Simulation summary

formula; space group; system; functional; result
CsAg3MgTe3; Pmm2; (001) facet; r2SCAN+rVV10; surface energy 0.3 J/m^2
NiScF7; P2_1; -; r2SCAN+U; magnetic moment per atom 0.0 μB/atom